DFT results

Q: What does DFT (r2SCAN) give for Co2Cr3O12 [P2_1/c]?
A: The energy of formation is -1.57 eV/atom.

Task: estimate the DFT (r2SCAN) result for the (311) surface of Sr4Nb5O15 [C2/m].
Answer: surface energy 1.33 J/m2

Q: What does the Bethe-Salpeter equation (on r²SCAN's bands) give for CaTh2N3F [R-3m] (gap: HSE06)?
A: The binding energy of the lowest singlet exciton by the Bethe-Salpeter equation is 0.345 eV, the height of the first bright exciton above the lowest singlet is 327 meV, the separation of the lowest singlet from the first that isn't dark is 43 meV and the height of the lowest singlet exciton above the lowest triplet is 28.7 meV.

Task: estimate the r²SCAN+rVV10 result for Ca3Mg5F16 [P2/c].
Answer: volume 11.7 Å³/atom